Computed values

Task: estimate the DFT (r2SCAN) result for rock-salt ScP (Fm$\bar{3}$m, #225).
Answer: lattice parameter a 5.325 Å, ρ 3.339 g/cc, nearest-neighbor distance averaged over all atoms 2.663 Å and average distance from P to its 6 nearest neighbors 2.663 Å
As measured, it has a = 5.313 Å (NaCl type, powder) and a density of 3.365 g/cm³ (NaCl type, powder, x-ray density).

Q: What does optB86b-vdW give for Ca$_2$IrNi$_4$Sb$_3$ (C222, #21)?
A: The density of states N(E) averaged over approximately E$_F$ ± 0.4 eV is 0.848 states/eV per atom.

Task: estimate the r2SCAN+rVV10 result for LuScO$_3$ (Pnma, #62).
Answer: calculated band gap 5.17 eV

Task: estimate the PET-OMAD-S (machine-learned potential) result for ordered W$_{0.5}$Mo$_{0.5}$Pt$_2$ (P4/mmm, #123).
Answer: lowest optical-branch frequency at the BZ center (negative for an imaginary mode) 49.02 1/cm

Q: What does PET-OMat-S+D3(BJ) (machine-learned potential) give for a neutral vacant Ga site ($\mathrm{Vac_{Ga}}$) (next to 1 In and 3 Se) in InGaSeTe (R3m, #160) (32-atom cell, from the pure elements)?
A: The ΔE$_f$ is 1.84 eV.

Task: estimate the SevenNet-l3i5 (machine-learned potential) result for Ag3Au2In (P1).
Answer: transverse elastic wave velocity in the polycrystal 0.997 km/s and Debye characteristic temperature from elastic data 127.3 K

Q: What does DFT (LDA) give for 1T-HfTe2 (P-3m1)?
A: The density of states N(E) averaged over approximately E$_F$ ± 0.4 eV is 0.301 states/eV per atom.

Task: estimate the PBEsol+DMFT result for TiTaCN (R3m, #160).
Answer: max. long-lived d moment (PM state) 0.035 Bohr magnetons and largest unscreened (instantaneous) d-shell local moment 1.502 Bohr magnetons

Q: What does DFT (LDA) give for a Pd-on-Nb substitution ($\mathrm{Pd_{Nb}}$) in Cr3Si-type Nb$_3$Si (1 in 24)?
A: The density of states N(E) averaged over approximately E$_F$ ± 0.4 eV is 0.901 states/eV per atom.

Task: estimate the DFT (PBEsol) result for a (010) film of CaZrO3 (about 10 Å thick (on the ordered crystal's own axes)).
Answer: lattice parameter a 3.159 Å, lattice constant b 7.622 Å, nearest-neighbor distance averaged over all atoms 2.102 Å and thickness excluding van der Waals radii 9.257 Å

Task: estimate the DFT (PBEsol) result for P substituting for N (site 3 of 3) in Ti5NbC3N3 (P3m1) (1 in 12).
Answer: density of states N(E) averaged over approximately E$_F$ ± 0.4 eV 0.340 states/eV per atom

Task: estimate the hybrid DFT (HSE06) result for Pb$_8$Cd$_2$TeS$_3$Se$_6$ (Pm, #6).
Answer: calculated band gap 0.81 eV

Q: What does rVV10 give for a (100) film of RuB$_2$ (about 10 Å thick)?
A: The density of states N(E) averaged over approximately E$_F$ ± 0.2 eV is 0.284 states/eV per atom.

Q: What does hybrid DFT (HSE06) give for an Al-on-Mo substitution ($\mathrm{Al_{Mo}}$) in beta-MoSi$_2$ (P6$_2$22, #180) (1 in 9)?
A: The calculated energy gap between occupied and unoccupied states is 0.000 eV.

Q: What does optPBE-vdW give for the (110) surface of Sr2MgBi2 (Cmc21) (18.8 Å film)?
A: The electron affinity (EA) is 2.87 eV.

Task: estimate the hybrid DFT (HSE06) result for Ag substituting for Zn in Zn3Ga5 (R-3m) (1 in 12) (remark: doubtful).
Answer: density of states N(E) averaged over approximately E$_F$ ± 0.4 eV 0.312 states/eV per atom

Task: estimate the rSCAN result for a S-on-O substitution ($\mathrm{S_{O}}$) (2-fold site) in In$_2$Ti$_2$O$_7$ (C2/m, #12) (1 in 21) (remark: doubtful: it includes the strain energy of another functional's geometry).
Answer: substitution energy E$_{sub}$ 3.92 eV

Task: estimate the DFT (r2SCAN) result for a neutral vacant Bi site ($\mathrm{Vac_{Bi}}$) in Ba$_3$ScBi$_2$O$_9$ (P$\bar{3}$m1, #164) (30-atom cell).
Answer: density of states N(E) averaged over approximately E$_F$ ± 0.4 eV 0.646 states/eV per atom

Task: estimate the hybrid DFT (HSE06) result for a (110) slab of Pd$_3$Se (I$\bar{4}$, #82) (14.3 Å film).
Answer: calculated band gap 0.00 eV

Task: estimate the PET-OMat-S+D3(BJ) (machine-learned potential) result for Hf substituting for Sb (3-fold site) in stibnite Sb2S3 (Pnma) (1 in 16).
Answer: substitution energy E$_{sub}$ -3.15 eV

Q: What does hybrid DFT (HSE06) give for a (010) slab of La$_2$SnO$_5$ (Pbam, #55) (9.7 Å film)?
A: The calculated band gap is 3.70 eV.

Q: What does HSEsol give for a (10$\bar{1}$0) slab of Ti$_2$V$_4$W$_3$ (P$\bar{3}$m1, #164) (11.3 Å film)?
A: The calculated band gap is 0.00 eV.

Q: What does DFT (PBEsol) give for a (100) film of Ba$_2$Ag (about 12 Å thick, with Zn for the outermost Ag)?
A: The density of states N(E) averaged over approximately E$_F$ ± 0.2 eV is 1.147 states/eV per atom.

Q: What does SevenNet-l3i5 (machine-learned potential) give for a Hf-on-In substitution ($\mathrm{Hf_{In}}$) in MgInAlTe$_4$ (I$\bar{4}$, #82) (1 in 5)?
A: The substitution energy E$_{sub}$ is -0.21 eV.

Q: What does DFT (PBEsol) give for InGaPAs (Pmm2)?
A: The calculated lowest direct band-gap energy E$_{dir}$ is 0.310 eV.

Q: What does r2SCAN+D3(BJ) give for a Re dopant on a Sn site in orthorhombic dicalcium stannate (Pbam, no. 55) (1 out of 4)?
A: The substitution energy E$_{sub}$ is 1.56 eV.

Q: What does optPBE-vdW give for a neutral Ge antisite on the Cu site ($\mathrm{Ge_{Cu}}$) (8-fold site) in Ca$_2$Cu$_3$AlGe$_4$ (P$\bar{4}$m2, #115) (30-atom cell)?
A: The density of states N(E) averaged over approximately E$_F$ ± 0.4 eV is 0.249 states/eV per atom.

Task: estimate the DFT (r2SCAN) result for a Fe-on-Cu substitution ($\mathrm{Fe_{Cu}}$) in NbPd$_6$Cu (P4/mmm, #123) (1 in 4).
Answer: lattice parameter a 3.908 Å, unit-cell parameter c 7.741 Å, average distance from the impurity site to the 12 nearest atoms 2.747 Å and change in cell volume per atom 0.214 %

Task: estimate the DFT (r2SCAN) result for ScHfCo$_2$ (P4/mmm, #123).
Answer: cell volume per atom 15.7 Å³ per atom

Task: estimate the DFT (PBEsol) result for a Mn-on-Ge substitution ($\mathrm{Mn_{Ge}}$) in L12 Ni$_3$Ge (1 in 8).
Answer: substitution energy E$_{sub}$ 1.37 eV

Q: What does hybrid DFT (HSE06) give for a (110) slab of HfTa$_3$WC$_5$ (I4mm, #107) (4.5 Å film) (remark: doubtful)?
A: The density of states N(E) averaged over approximately E$_F$ ± 0.2 eV is 0.344 states/eV per atom.

Task: estimate the MACE-MPA-0+D3(BJ) (machine-learned potential) result for ZrSnS$_4$ (P2$_1$/m, #11) (remark: without LO-TO splitting).
Answer: ω$_{max}$(Γ) 322 1/cm